HISS predicts that H at an interstitial site in amorphous Ga-Zn oxide (Ga:Zn = 1:2 at. ratio) (156-atom supercell, sample 7, E_F at the CBM, referenced to ½H2) (remark: a learned potential made the glass; not checked against measurements; includes a lasting rearrangement of the glass) has a formation energy at the most stable site (charge -1, as a hydroxyl beside two trapped electrons) of -0.14 eV.
scalar-relativistic r²SCAN gives the calcium–strontium neutral-atom pair in isolation (pair potential normalized to the Coulomb repulsion of the bare nuclei, lowest electronic state obtained) (remark: not checked against measurements) a screening function (3.25 Å apart) of 7.12e-05, a screening function (3.5 Å apart) of 4.36e-05, a screening function (3.75 Å apart) of -2.59e-05 and a screening function (4 Å apart) of -6.97e-05.
r²SCAN-D4//ωB97X-D3(BJ) predicts that the gas-phase dissociative electron attachment e⁻ + ZnClI → ZnI + Cl⁻ (remark: not checked against measurements) has a thermochemical threshold energy at 0 K of 0.72 eV.
r2SCAN meta-GGA gives the jump of one solute Nb atom into a neighboring Ir vacancy in Ir [Fm-3m] (2.72 Å jump with fractional vector 0, 0.5, 0.5) (remark: not checked against measurements) an energy barrier of 2.18 eV.
r²SCAN-D4 on a saddle from the learned potential OrbMol-v2 predicts that the gas-phase oxidative addition RuCl4 + NH3 → RuH(NH2)Cl4 (remark: not checked against measurements; DFT didn't confirm this saddle; a ground state's spin is unsure) has a transition-state electronic energy relative to the separated reactants (triplet path) of 172.8 kJ/mol.
r²SCAN with semicore states gives an O atom (bonded to 1 Ga and 2 Zn at 1.90 to 1.96 Å) in non-crystalline Ga-Zn oxide of metal composition Ga:Zn = 1:5 (sample 2, generated by quenching, no defect introduced) (remark: such values missed their lab check; a learned potential made the glass) a quadrupole coupling C_Q of ¹⁷O of 5.78 MHz.
LDA on r²SCAN+rVV10 geometries predicts that a slab model of the antipolar orthorhombic Pbca HfO2 (001) surface (free-standing, 6 cation layers) (Miller indices referred to a 10.0 × 5.2 × 5.0 Å cell, clean surface) (remark: not checked against measurements) has a surface energy (mean of both faces) of 2.01 J/m², an energy relative to the bulk monoclinic (P21/c) phase of 573.9 meV per cation, an energy of the crystal that it was cut from relative to the bulk monoclinic (P21/c) phase of 28.9 meV per cation and a magnitude of the difference between its faces' vacuum levels of 0.00 eV.
r²SCAN+rVV10 predicts that wurtzite AlN alloyed with Mg and Zr at 8.33% and 8.33% of the cation sites, respectively ((0001) film, -1% biaxial strain, one Al40Mg4Zr4N48 SQS) has a mean Born effective charge of N (perpendicular to c) of -2.61 e and a mean Born effective charge of N (along c) of -2.78 e.
HSE06 hybrid DFT predicts that wurtzite GaN with Mg on 18.8% of the cation sites and compensating vacancies on 6.25% of the N sites (stress-free, one quasi-random Ga39Mg9N45 cell) (remark: the same calculation in r2SCAN+rVV10 missed its lab check) has an optical permittivity perpendicular to c of 5.07 and an optical permittivity along c of 5.18.
DFT (PBEsol) predicts that polar orthorhombic (Pca21) ZrO2 with Fe on 6.25% of the cation sites and compensating vacancies on 1.56% of the O sites (stress-free, one quasi-random Zr30Fe2O63 cell, uniform polarization reversal through the tetragonal structure) (remark: the same calculation in r2SCAN+rVV10 missed its lab check; real films switch at far lower fields) has an intrinsic coercive field from the path's steepest slope (forward) of 6.6 MV/cm and an intrinsic coercive field from the path's steepest slope (backward) of 4.5 MV/cm.
HSE06 on r²SCAN geometries gives an O atom (bonded to 2 In and 1 Ga; 3.97 Å from the defect) at interstitial H (charge +1; as a hydroxyl; nearest metals Zn at 2.4 Å, In at 2.7 Å, Zn at 2.9 Å, Ga at 3.0 Å and Zn at 3.0 Å) in a-InGaZnO4 model prepared by cooling at 3 K/ps (remark: such values missed their lab check; a learned potential made the glass; includes a lasting rearrangement of the glass) a quadrupole coupling C_Q of ¹⁷O of 5.59 MHz.
harmonic transition-state theory on RPBE//rev-vdW-DF2 gives the reaction Ru(acac)(CO)2* → Ru(acac)(CO)* + CO* on Ru/Si-terminated CsCl-type RuSi(110) (acac: acetylacetonate) a log10 of the forward rate constant in s⁻¹ (200 °C) of 13.0, a log10 of the forward rate constant in s⁻¹ (300 °C) of 13.1, a log10 of the forward rate constant in s⁻¹ (400 °C) of 13.1 and a log10 of the backward rate constant in s⁻¹ (300 °C, per site at unit coverages) of 10.1.
DFT (PBEsol) gives the Ru(0001)/TaN(111)/Ru(0001) junction with an 11-atomic-plane, Ta-terminated rock-salt TaN spacer between hcp Ru electrodes (stack listed bottom to top, 4:3:4 surface unit cells, maximum strain 0.3%, twist between close-packed rows of successive crystals 30° then 30°) (remark: the same calculation in r2SCAN missed its lab check; an idealized interface) a work of adhesion (between the TaN and the upper Ru) of 6.06 J/m².
RPBE gives Al diffusion along the Σ3(111)[1-10] symmetric tilt GB in fcc Cu (remark: the same calculation in r2SCAN missed its lab check) a segregation energy from its most stable site in bulk Cu (negative if bound) of 0.00 eV.
transition-state theory on HSE06-D3(BJ)//r²SCAN+rVV10 predicts that the reaction Ru(PhEt)(Et-chd) → Ru(PhEt)* + Et-chd (Ru(PhEt)(Et-chd) = (1-ethyl-1,4-cyclohexadiene)(ethylbenzene)ruthenium) on amorphous Al2O3 with 7.2 OH/nm² (A = 1.11 nm², P = 10 Pa) (remark: r2SCAN+rVV10 missed its lab check on sticking probabilities; a lower path may exist; an upper limit; from a constrained structure, not a true saddle; one patch of a glass that a learned potential made; the slab has a lower form; with estimated vibrations) has a Arrhenius activation energy of the reaction from the adsorbed state (250 °C) of 2.56 eV, a log10 of the rate constant of the reaction from the adsorbed state in s⁻¹ (250 °C) of -12.4 and a log10 of the reaction probability per collision (250 °C) of -19.2.
PBEsol on rescaled r²SCAN geometries gives a free-standing 0.19 nm thick (100) film of Mo3Al [Pm-3n] (1 atomic layer, both faces Al/Mo-terminated) (remark: not checked against measurements) an excess energy over the bulk crystal (0 K, surplus atoms referred to Al metal) of 2.895 eV/atom and an excess energy per nominal surface area (0 K, surplus atoms referred to Al metal) of 2.87 J/m².
PBEsol + defect scattering theory predicts that P incorporated on the Al sublattice in AlRu [Pm-3m, No. 221] (remark: not checked against measurements) has a residual resistivity in the dilute limit of 1.69 μΩ cm per at.%.
r²SCAN+rVV10 gives the reaction Si2H6(g) → Si2H5* + H* (dissociative adsorption) at the two atoms of one dimer (bare Si and bare Si) on clean Si(001)-2×1 having a lone tin atom in the subsurface position just under the site (A = 2.36 nm² per surface cell) (remark: not checked against measurements) an adsorption energy before reaction (negative if bound) of -0.61 eV and a reaction energy (from the separated reactants to the product) of -2.44 eV.
r2SCAN meta-GGA predicts that an O atom (bonded to 4 In; 3.84 Å from the defect) at an O vacancy holding one H (charge +1; as H on metal; the missing O was bonded to 4 In; nearest metals In at 2.2 Å, In at 2.3 Å, In at 2.5 Å, In at 2.7 Å and Zn at 2.9 Å) in non-crystalline In-Zn oxide of metal composition In:Zn = 5:1 (remark: not checked against measurements; a learned potential made the glass; without the cell's charged background, about 0.2 eV higher per unit of positive charge; with the core hole its sign may differ) has an initial-state O 1s binding-energy shift (relative to its element's mean in the defect-free film) of 0.20 eV and an initial-state O 1s binding-energy shift (relative to the same atom without the defect) of 0.12 eV.
rev-vdW-DF2//r²SCAN+rVV10 predicts that the reaction [C6H5N]H* + Hf(NMe2)4 → [C6H5N]Hf(NMe2)3* + HNMe2 (Hf(NMe2)4 = tetrakis(dimethylamido)hafnium) at a full inhibitor layer of aniline (bound by aniline → C6H6N* + ½ H2; 2.0 per nm²), less one molecule per cell, on pristine Co(0001) (A = 1.47 nm² per cell) (remark: not checked against measurements) has a transition-state energy (relative to the separated reactants) of -0.43 eV, an activation barrier (from the adsorbed state) of 0.62 eV, a reaction energy (from the separated reactants to the adsorbed products) of -1.30 eV and a reaction energy (from the separated reactants to the separated products) of -0.82 eV.
r2SCAN meta-GGA predicts that an O atom (bonded to 2 In and 1 Ga; 2.82 Å from the defect) at an O vacancy (charge 0; the missing O was bonded to 1 In and 2 Ga; nearest metals Ga at 1.4 Å, Ga at 2.0 Å, In at 2.1 Å, Ga at 3.4 Å and Ga at 3.4 Å) in non-crystalline In-Ga oxide of metal composition In:Ga = 1:2 (remark: not checked against measurements; a learned potential made the glass; with the core hole its sign may differ) has an initial-state O 1s binding-energy shift (relative to its element's mean in the defect-free film) of -0.21 eV and an initial-state O 1s binding-energy shift (relative to the same atom without the defect) of 0.17 eV.
RPBE on r²SCAN+rVV10 geometries gives a shorted Al0.67Sc0.33N thin-film capacitor (wurtzite structure, (0001) orientation) with ZrB2(0001) electrodes terminated by boron (8 cation layers, cation-ordered alloy with the minority species in zigzag chains, AlB2-structured ZrB2 strained into lattice match with the film, sharp-interface monodomain model) (remark: the same calculation in HSE06 missed its lab check) an electron barrier (interface that the polarization points away from) of 1.10 eV, an electron barrier (interface that the polarization points toward) of 2.14 eV, a hole barrier (interface that the polarization points away from) of 2.07 eV and a hole barrier (interface that the polarization points toward) of 1.03 eV.
r²SCAN+rVV10 gives a neutral Ga atom on Al's site in pristine AlN(11-20) (in-plane supercell area of 1.07 nm²) (remark: charges from the smooth valence density) a Bader charge of the Ga atom (in the top atomic layer) of 1.51 e, a Bader charge of the Ga atom (in the second atomic layer) of 1.60 e, a Bader charge of the Ga atom (in the third atomic layer) of 1.59 e, a Bader charge of the Ga atom (in the fourth atomic layer) of 1.60 e and a Bader charge of the Ga atom (in the fifth atomic layer) of 1.60 e.
ωB97M-V without VV10//ωB97X-D3(BJ) predicts that gaseous AlMe2(OH) (name: hydroxodimethylaluminium) has a dipole moment of 1.30 D.
PBE0-D3(BJ)//ωB97X-D3(BJ) predicts that the reaction Ir(SiH3)(CO)4(g) → Ir(CO)4(g) + SiH3(g) (remark: not checked against measurements) has a bond dissociation energy at 0 K of 2.82 eV.
RPBE//rev-vdW-DF2 gives the dissociation of adsorbed H2 into 2 H adatoms on Mo(110) with CO preadsorbed at 12.5 nm⁻² (in-plane cell area 1.12 nm²) (remark: it binds differently on the clean surface) an energy of the transition state less that on the clean surface, both relative to the gas of 1.34 eV.
scalar-relativistic r²SCAN gives the chromium–gallium neutral-atom pair in isolation (lowest-energy state found, with respect to the isolated atoms) (remark: not checked against measurements) an interaction energy (0.6 Å apart) of 651.4 eV, an interaction energy (0.7 Å apart) of 381.2 eV, an interaction energy (0.8 Å apart) of 236.7 eV, an interaction energy (0.9 Å apart) of 150.2 eV, an interaction energy (1 Å apart) of 95.27 eV and an interaction energy (1.1 Å apart) of 60.83 eV.
HSE06 hybrid DFT gives interstitial C in β-Si3N4 [P63/m] (charge 0, spin 1, about Cs symmetry, nucleus: Si with 3 N at 1.72 to 1.73 Å and 1 C at 1.86 Å, 2.55 Å from the atom with the most spin, mean of 2 alike) (remark: the isotropic part lacks core polarization) an isotropic ²⁹Si hyperfine coupling a of -79.3 MHz and an axial ²⁹Si hyperfine coupling b (A∥ = a + 2b) of -4.88 MHz.
r2SCAN meta-GGA gives Y,Ce-codoped polar orthorhombic (Pca2_1) Hf0.5Zr0.5O2 with Y on 12.5% and Ce on 6.25% of the cation sites and compensating vacancies on 3.12% of the O sites (cell and ions relaxed to zero stress, single Hf13Zr13Y4Ce2O62 SQS cell, single-domain state, 1 along the long axis, 3 along P measured from the fluorite phase) (remark: not checked against measurements; the polar phase is strongly distorted; a more distorted form of the stress-free polar phase is lower) a piezoelectric constant e31 of 0.10 C/m², a piezoelectric constant e32 of -0.45 C/m², a piezoelectric constant e15 of 0.11 C/m² and a piezoelectric constant e24 of 0.83 C/m².
RPBE//r²SCAN+rVV10 gives a full inhibitor layer of diethyl sulfide (bound by Et2S → C2H5S* + C2H5*) on pristine Ru(0001) (1.57 nm² periodic slab, molecular surface concentration 2.5 nm⁻²) (remark: r2SCAN+rVV10 missed its lab check on layers' densities and losses; this form may be reached only by further steps) a mean reaction energy per molecule of -0.94 eV and a reaction energy of putting back the most weakly held molecule of -0.53 eV.
DD-PBE0 on HSE06 geometries predicts that interstitial Mn in diamond cubic Si [Fd-3m] (charge 0, spin 3/2, about C3v symmetry, nucleus: Si with 4 Si at 2.35 to 2.36 Å, 5.94 Å from the atom with the most spin, mean of 3 alike) (remark: the isotropic part lacks core polarization) has an isotropic ²⁹Si hyperfine coupling a of 3.29 MHz and an axial ²⁹Si hyperfine coupling b (A∥ = a + 2b) of -0.17 MHz.
DFT (PBEsol) gives C [Fd-3m] (in biaxial tension in (111), equal strains in the plane, free along its normal) a mean in-plane true stress (at 0.8% biaxial strain) of 9.85 GPa, a mean in-plane true stress (at 2% biaxial strain) of 23.3 GPa, a mean in-plane true stress (at 4% biaxial strain) of 42.5 GPa, a mean in-plane true stress (at 6% biaxial strain) of 58.0 GPa, a mean in-plane true stress (at 8% biaxial strain) of 70.4 GPa and a mean in-plane true stress (at 10% biaxial strain) of 80.1 GPa.